Calculated properties

transition-state theory on optB88-vdW//r²SCAN+rVV10 predicts that the reaction O-H* + Ru(EtCp)(dmpd) → O-Ru(EtCp)* + Hdmpd (Ru(EtCp)(dmpd) = (2,4-dimethylpentadienyl)(ethylcyclopentadienyl)ruthenium) at a full inhibitor layer of bis(dimethylamino)dimethylsilane (bound by SiMe2(NMe2)2 + H* → SiC4H12N* + C2H7N; 0.7 per nm²) on amorphous SiO2 with a methylated surface, used as a model of SiOCH, having 2.8 Si-CH3 and 1.4 OH per square nanometer (supercell area 1.45 nm², p_gas = 10 Pa) (remark: not checked against measurements; one patch of a glass that a learned potential made; the slab may have a lower form; with estimated vibrations) has a Arrhenius activation energy of desorption of the gaseous product (250 °C) of 1.69 eV and a log10 of the rate constant of desorption of the gaseous product in s⁻¹ (250 °C) of 3.4.
r²SCAN-D4//ωB97X-D3(BJ) predicts that the gas-phase ion-pair formation e⁻ + HfCl3(OMe) → HfCl3⁻ + OCH3⁺ (rearranged) + e⁻ (remark: not checked against measurements) has a thermochemical threshold energy at 0 K of 11.52 eV.
harmonic transition-state theory on r²SCAN+rVV10//rev-vdW-DF2 predicts that RuO2* → RuO* + O* on Ru(0001) precovered with 5.9 I/nm² (cell cross-section 1.02 nm^2) (remark: the same calculation in rev-vdW-DF2 missed its lab check on clean surfaces' barriers; the barrier may be too high, as the path starts above the reactants' lowest state) has a log10 of the forward rate constant in s⁻¹ (200 °C) of 10.0, a log10 of the forward rate constant in s⁻¹ (300 °C) of 10.5, a log10 of the forward rate constant in s⁻¹ (400 °C) of 10.9 and a log10 of the backward rate constant in s⁻¹ (300 °C, per site at unit coverages) of 4.4.
DFT (r2SCAN) gives a Zn atom (bonded to 4 O; 3.15 Å from the defect) at an O vacancy (charge 0; the missing O was bonded to 1 In, 1 Ga and 1 Zn; nearest metals Ga at 1.7 Å, Zn at 1.8 Å, In at 2.4 Å, Zn at 3.2 Å and In at 3.4 Å) in InGaZnO4 with an amorphous structure (remark: such values missed their lab check; a learned potential made the glass) a quadrupole coupling C_Q of ⁶⁷Zn of 23.3 MHz and a field-gradient asymmetry η of 0.85.
optB88-vdW on rev-vdW-DF2 geometries predicts that an ordered monolayer of the thiol C8H18S (R-SH → RS* + ½ H2, R = octyl) on clean TiN(100) (remark: not checked against measurements; a small difference, which magnifies errors) has a reaction energy per added molecule (on going from 3.20 to 3.74 per nm², negative if favourable) of -2.3 eV and a reaction energy per added molecule (on going from 3.74 to 4.48 per nm², negative if favourable) of -2.4 eV.
optB88-vdW//rev-vdW-DF2 predicts that the reaction MoH2(EtCp)2(g) + 4 CH3CH(CH3)OH(g) → Mo(s) + 4 CH3C(CH3)O(g) + 7 C2H4(g) (remark: this method missed its lab check, putting depositions too far uphill) has an electronic reaction energy of 5.03 eV, a reaction free energy with each gas at 1 bar (200 °C) of -0.70 eV, a reaction free energy with each gas at 1 bar (300 °C) of -1.78 eV and a reaction free energy with each gas at 1 bar (400 °C) of -2.85 eV.
ωB97M-V//ωB97X-D3(BJ) gives gaseous SiF3(OCH2CF3) (name: trifluoro(2,2,2-trifluoroethoxy)silane) (remark: the ion is at best metastable) a Si 3s share of the extra electron's orbital in the relaxed anion of 33 %, a Si 3p share of the extra electron's orbital in the relaxed anion of 32 %, a F 2p share of the extra electron's orbital in the relaxed anion of 19 %, a share of the extra electron's orbital in the relaxed anion that lies outside the free atoms' occupied shells of 9 % and a root-mean-square radius of the extra electron's orbital in the relaxed anion of 1.7 Å.
B2GP-PLYP-D3(BJ)//ωB97X-D3(BJ) gives the gas-phase dissociation AlMe2(OCH2CF3) → AlMe(OCH2CF3) + CH3 (remark: not checked against measurements) a bond dissociation energy at 0 K of 3.48 eV.
transition-state theory on optB88-vdW//r²SCAN+rVV10 predicts that the reaction ZrCl4 → ZrCl3* + Cl* on bare W(110) (1.13 nm² cell, gas at 10 Pa) (remark: r2SCAN+rVV10 missed its lab check on sticking probabilities; no saddle was found; the adsorbed molecule has a nearly broken bond) has a log10 of the forward rate per site in s⁻¹, ignoring the reverse reaction (250 °C) of 4.2.
rev-vdW-DF2//r²SCAN+rVV10 predicts that Mo(CO)6 adsorbed on a full inhibitor layer of HCOOH (bound by HCOOH + OH* → CHO2* + H2O; 4.5 per nm²), less one molecule per cell, on amorphous Al2O3 with 7.2 OH/nm² (simulation cell cross-section 1.11 nm²) (remark: not checked against measurements; one patch of a glass that a learned potential made; the slab has a lower form) has a molecular adsorption energy (negative if bound) of -0.48 eV.
DFT (r2SCAN) predicts that the (10-15) twin boundary in WC-type TaN has a radius of the largest interstitial hole, to the nearest nucleus of 2.15 Å.
r²SCAN+rVV10//rev-vdW-DF2 predicts that the NiSi(010) surface step COH(ad) → CO(ad) + H(ad) (Ni/Si-terminated, cell edges b < a < c) (remark: not checked against measurements) has a reaction energy (each species adsorbed separately) of -0.77 eV.
harmonic transition-state theory on optB88-vdW//rev-vdW-DF2 predicts that Ru(CH3CH(CH2)CH3)F4* → RuF4* + CH3CH(CH2)CH3* on the Al-terminated RuAl(100) surface (remark: the same calculation in rev-vdW-DF2 missed its lab check on barriers; only an estimate, as no saddle converged) has a log10 of the forward rate constant in s⁻¹ (200 °C) of -4.3, a log10 of the forward rate constant in s⁻¹ (300 °C) of -1.1, a log10 of the forward rate constant in s⁻¹ (400 °C) of 1.2 and a log10 of the backward rate constant in s⁻¹ (300 °C, per site at unit coverages) of -4.7.
DFT (r2SCAN) predicts that Cl on C's site next to interstitial H in 4H-SiC [P63mc] (in its lowest form at each charge) (remark: not checked against measurements) has a lowest principal value of the elastic dipole (positive if it expands the crystal) (charge 0) of 19.8 eV, a middle principal value of the elastic dipole (positive if it expands the crystal) (charge 0) of 19.9 eV and a highest principal value of the elastic dipole (positive if it expands the crystal) (charge 0) of 24.9 eV.
PBEsol on HSE06 geometries predicts that F on O's site next to F on O's site in monoclinic HfO2 [P21/c] (charge -1, spin 1/2, on the O site with 3 Hf at a mean 2.08 Å and the O site with 3 Hf at a mean 2.08 Å, about C1 symmetry, nucleus: Hf with 7 O at 2.07 to 2.24 Å, 3.34 Å from the atom with the most spin) has a net spin on the atom (in its Voronoi cell) of 0.061 electrons.
PBEsol ΔSCF on r²SCAN+rVV10 geometries gives an O atom (bonded to Ru, and to Ir of the surface; one of 3 alike) of intact adsorbed RuO4 on adsorbate-free Ir(111) (areal coverage of 0.98 per square nanometer) (remark: not checked against measurements; at best metastable, as a reacted form is lower) a core-level O 1s binding-energy shift (relative to O bonded to Ru in gaseous RuO4, after adding the adsorbate-free surface's work function) of -4.35 eV.
RPBE//r²SCAN+rVV10 predicts that the reaction Rh(HCOO)2* + HCOOH(g) → Rh(HCOO)3* + 0.5 H2(g) at the added Rh atom (originally bonded to 3 Rh) on adatom-bearing Rh(111) (1.55 nm^2 surface supercell) (remark: not checked against measurements; a state may be metastable; its electronic state is in doubt; r2SCAN+rVV10's magnetism here may be an artefact) has a reaction energy of the ligand's uptake of 0.59 eV.
r²SCAN-D4//ωB97X-D3(BJ) gives the gas-phase dissociative electron attachment e⁻ + InMe2(vinyl) → InMe(vinyl) + CH3⁻ (remark: not checked against measurements) a thermochemical threshold energy at 0 K of 2.56 eV.
ωB97M-V/C-PCM//B3LYP-D4 gives the aqueous cleavage of the Sn-O bond of Sn(OH)3-OSn(OH)3 (a cluster model of SnO2) by HF (4 further explicit waters, etchant at 1 mol/L, a path on which the metal first binds the new group) (remark: this method missed its lab check; the change with temperature is unreliable; the metal has fewer neighbors than in many solids, so may react far more easily than its film; the metal may hold too few waters; ωB97M-V's barriers on metals are below measured ones; forms with a further bridge, which can be much lower, were left out) a log10 of the Eyring rate per bond in s⁻¹ (80 °C, 1 mol/L of etchant) of 3.5.
hybrid DFT (HSE06) gives a dangling bond on a Si atom back-bonded to three Si atoms, with F added, near the interface between HfO2 and Si(001) (at a depth of 0.6 Å in Si, measured from interface 1 between its upper (001) face and HfO2) (remark: one site in one model; the site was built around H, so may be tight; a lower structure may be missing; not checked against measurements) a passivation reaction energy (negative if exothermic) exchanging atoms with F2 molecules (Fermi level at mid-gap of Si) of -4.55 eV and a passivation reaction energy (negative if exothermic) from HF, releasing 1/2 H2 (Fermi level at mid-gap of Si) of -1.64 eV.
transition-state theory on rev-vdW-DF2//r²SCAN+rVV10 gives the reaction Mo(CO)6 → Mo(CO)5* + CO on Si(100)-2×1:H, with a single H on every dimer atom (supercell area 1.18 nm², p_gas = 10 Pa) (remark: this method missed its lab check on sticking probabilities) a log10 of the net rate per site in s⁻¹, ignoring competing reactions (150 °C) of -12.5, a log10 of the net rate per site in s⁻¹, ignoring competing reactions (250 °C) of -9.9, a log10 of the net rate per site in s⁻¹, ignoring competing reactions (350 °C) of -8.2 and a log10 of the net rate per site in s⁻¹, ignoring competing reactions (450 °C) of -6.9.
HSE06 on r²SCAN geometries predicts that an O atom (bonded to 1 Ga and 2 Zn at 1.88 to 2.03 Å) in amorphous In-Ga-Zn-O (In:Ga:Zn = 2:2:1) (pristine structure from quench run 1) (remark: such values missed their lab check; a learned potential made the glass) has a quadrupole coupling C_Q of ¹⁷O of -3.37 MHz.
r²SCAN + Boltzmann transport with a constant relaxation time predicts that ZrNi2 [No. 227] (cell and coordinates from the r²SCAN meta-GGA) (remark: this method missed its lab check on Hall coefficients for a constant mean free path; the lattice has imaginary phonons at 295 K in one or more functionals; the mean Hall coefficient's sign depends on the scattering that is assumed) has an ordinary weak-field Hall coefficient at 295 K (negative if electron-like) of 2.29 ×10⁻¹⁰ m³/C.
r²SCAN with a full core hole gives an O atom (neighbours In at 2.10 Å (which has 5 O), In at 2.20 Å (6 O), In at 2.24 Å (6 O), In at 2.27 Å (5 O)) in amorphous In2O3 (defect-free, quenched sample 2, 1 eV broadening, energy scale calibrated to ZnO's measured peak) (remark: not checked against measurements; a learned potential made the glass) a peak cross-section of the O K-edge absorption (1st of 2 peaks) of 1.38 Mb and a peak cross-section of the O K-edge absorption (2nd of 2 peaks) of 0.68 Mb.
r²SCAN+rVV10 predicts that one NO molecule in amorphous-phase Si4O5N2 (site of lowest insertion energy in one supercell, nearest atom of the unperturbed glass 2.89 Å from its center, tightest contact N–O 2.88 Å) (remark: not checked against measurements; a learned potential made the glass; the search can miss sites where the gas takes an electron or reacts) has a solution energy (from the free gas, negative if bound) of -0.38 eV and a zero-point correction to the solution energy of 0.03 eV.
harmonic transition-state theory on r²SCAN+rVV10//rev-vdW-DF2 gives the surface reaction Si2H6(ads) + F(ads) → SiH3SiH2(ads) + HF(ads) on the Si-terminated (011) surface of MnP-type RhSi (lattice parameters b < a < c) (remark: the same calculation in rev-vdW-DF2 missed its lab check on barriers; an adsorbate has partly split; the barrier may be far too high, as the path may not begin at the reactant's lowest pose; probably too high; only an estimate, as no saddle converged) a log10 of the backward rate constant in s⁻¹ (300 °C, per site at unit coverages) of 8.9.
transition-state theory on r²SCAN-D4//PBE0-D3(BJ) gives the gas-phase reaction Ru(allyl)2(CO)2 + H2 → Ru(allyl)H(CO)2 + propene (remark: not checked against measurements; oxidative addition wasn't searched) a log10 of the rate per molecule in s⁻¹ under 100 Pa of the co-reactant (200 °C) of -7.7, a log10 of the rate per molecule in s⁻¹ under 100 Pa of the co-reactant (300 °C) of -5.5 and a log10 of the rate per molecule in s⁻¹ under 100 Pa of the co-reactant (400 °C) of -4.0.
r²SCAN ΔSCF on r²SCAN+rVV10 geometries predicts that a C atom (bonded to 3 C and Pt) of intact adsorbed Pt(MeCp)Me3 on bare CoSi2(111), ending in a Si-Co-Si trilayer (coverage 0.91 per nm²) (remark: its lab check passed, but had no case like this) has a core-level C 1s binding energy (from the Fermi level, calibrated to one measured line) of 285.09 eV.
r²SCAN + one-dimensional multiphonon theory with HSE06 coupling gives the point defect Rh_{Si} in β-Si3N4 (total spin moment of 1 μB in the -2 charge state and 0 μB in the -3 charge state, with a metastable structure in the -2 charge state) (remark: one charge is never the lowest (negative U); the spin is unsure; a lower electronic state was found; the carrier changes its orbital on the way; one vibration describes it poorly; the repulsion is overstated; such values missed their lab check badly, and real capture can be far faster) a direct multiphonon capture cross-section at 300 K (electron capture at charge -2) of 5.2e-18 cm².
r²SCAN+rVV10 predicts that the reaction Si-O + HF → Si-F + H-O of one molecule with one Si-O bond in amorphous-phase Si2N2O (final state, one site selected for a low TS, site geometry: d(Si–O) = 1.63 Å, ∠Si–O–Si = 120°, neighbors: 3 O + 1 N (attacked Si), 2 Si (leaving O)) (remark: a learned potential made the glass; the attacked bond doesn't fully break) has a Bader charge of the attacked Si of 3.24 e, a Bader charge of the leaving O of -1.56 e, a Bader charge of the molecule's F of -0.85 e and a Bader charge of the transferred H of 0.68 e.
optB88-vdW//r²SCAN+rVV10 predicts that the reaction O-H* + MoCl5 → O-MoCl4* + HCl at a full inhibitor layer of acetic acid (bound by AcOH + OH* → C2H3O2* + H2O; 5.6 per nm²), less one molecule per cell, on Cu2O(100) slab with 5.6 bridge-bonded OH per nm² (native Cu oxide model) (simulation cell cross-section 1.43 nm²) (remark: not checked against measurements; an unconfirmed saddle) has a transition-state energy (relative to the separated reactants) of 0.00 eV, an activation barrier (from the adsorbed state) of 1.08 eV and a shift of the transition-state energy by the inhibitor (inhibited less uninhibited surface, each at its best site) of 1.73 eV.
DFT (r2SCAN) gives an O atom (bonded to 1 Ga and 3 Zn; to 1 Ga and 2 Zn without the defect; 3.05 Å from the defect) at interstitial H (charge -1; as H on metal; nearest metals Zn at 1.6 Å, Zn at 1.7 Å, Zn at 2.9 Å, Ga at 3.0 Å and Zn at 3.2 Å) in a-GaZnO (Ga:Zn = 1:2) (remark: not checked against measurements; a learned potential made the glass; usually not the lowest form at this charge; without the cell's charged background, about 0.2 eV higher per unit of positive charge; with the core hole its sign may differ) an initial-state O 1s binding-energy shift (relative to its element's mean in the defect-free film) of 0.05 eV and an initial-state O 1s binding-energy shift (relative to the same atom without the defect) of 0.18 eV.